Simulation summary

## polar orthorhombic (Pca21) HfO2 with La on 12.5% of the cation sites and F on 6.25% of the anion sites, relaxed lattice parameters and positions (zero stress), one Hf28La4O60F4 SQS, no configurational averaging
hybrid DFT (HSE06) results
remark: not checked against measurements
mean high-frequency relative permittivity: 4.27

## charge-compensated La/Y co-doped polar orthorhombic Hf0.5Zr0.5O2 (Pca2_1) with La on 6.25% and Y on 6.25% of cation sites and vacancies on 3.12% of O sites, relaxed lattice parameters and positions (zero stress), one Hf14Zr14La2Y2O62 SQS, no configurational averaging
DFT (LDA) results
remark: not checked against measurements
mean high-frequency relative permittivity: 5.18

## La-substituted HfO2 in the monoclinic P21/c structure (12.5% of cation sites, filled layer by layer in adjacent planes normal to the polar phase's c axis) with charge-balancing vacancies on 3.12% of the O sublattice, fully relaxed Hf28La4O62 supercell
DFT (r2SCAN) results
remark: not checked against measurements
mean high-frequency relative permittivity: 4.50

## monoclinic HfO2, space group P21/c, with Sc on 12.5% and W on 6.25% of cation sites, relaxed lattice parameters and positions (zero stress), one Hf26Sc4W2O64 SQS, no configurational averaging
r2SCAN+rVV10 results
remark: not checked against measurements
mean high-frequency relative permittivity: 4.75

## Pca2₁ Hf0.5Zr0.5O2 with Sc on 6.25% and P on 6.25% of the cation sites, relaxed lattice parameters and positions (zero stress), one Hf14Zr14Sc2P2O64 SQS, no configurational averaging
DFT (PBEsol) results
remark: not checked against measurements
mean high-frequency relative permittivity: 5.19

## monoclinic HfO2, space group P21/c, with Mg on 3.12% and Mo on 3.12% of cation sites, relaxed lattice parameters and positions (zero stress), one Hf30MgMoO64 SQS, no configurational averaging
DFT (r2SCAN) results
remark: not checked against measurements
mean high-frequency relative permittivity: 4.65

## undoped tetragonal Hf0.5Zr0.5O2 (P42/nmc) with charge-uncompensated vacancies on 3.12% of O sites, epitaxially strained to the (001) plane of the polar phase at -2% biaxial strain, in its own lowest-energy orientation, single Hf16Zr16O62 SQS
r2SCAN+rVV10 results
remark: not checked against measurements
mean high-frequency relative permittivity: 5.36

## Pca2₁ HfO2 with Sr on 3.12% and Ta on 6.25% of the cation sites, relaxed lattice parameters and positions (zero stress), one Hf29Ta2SrO64 SQS, no configurational averaging
hybrid DFT (HSE06) results
remark: not checked against measurements
mean high-frequency relative permittivity: 4.44